First-principles data

Sn₃SSe₅ [P3m1] | rev-vdW-DF2 | atomic volume 26.3 A^3/atom
Pt₂AuCu [P4/mmm] | HSE06 | atomic volume 15.1 A^3/atom